We ran r²SCAN+rVV10 on Hf2N2S (space group P-3m1) and found that its calculated density is 9.81 g cm⁻³, its formation energy with respect to competing phases is 15 meV atom⁻¹ and its E_coh is 7.25 eV/atom. We ran r²SCAN on ZrPt2Zn (space group Fm-3m) and found that its calculated density is 13.70 g cm⁻³, its formation energy with respect to competing phases is 79 meV atom⁻¹, its E_coh is 5.53 eV/atom and its N(EF) is 0.46 per eV per atom. We ran r²SCAN on Y2UO6 (space group P-3m1) and found that its calculated density is 7.39 g cm⁻³, its formation energy with respect to competing phases is 22 meV atom⁻¹ and its E_coh is 7.14 eV/atom. Experiment gives ZrTe3 (P21/m) a density of 6970 kg/m³, or 6.97 g/cm³. We ran GGA-PBE on ZrTe3 (zirconium tritelluride) (space group P21/m) and found that its calculated density is 6.36 g cm⁻³, its formation energy with respect to competing phases is -4 meV atom⁻¹, its E_coh is 4.07 eV/atom and its N(EF) is 0.33 per eV per atom.